Simulation summary

## W diffusion in bulk Cu
PBEsol results
remark: the same calculation in r2SCAN missed its lab check
diffusion barrier of the W_CuV_Cu pair: 1.14 eV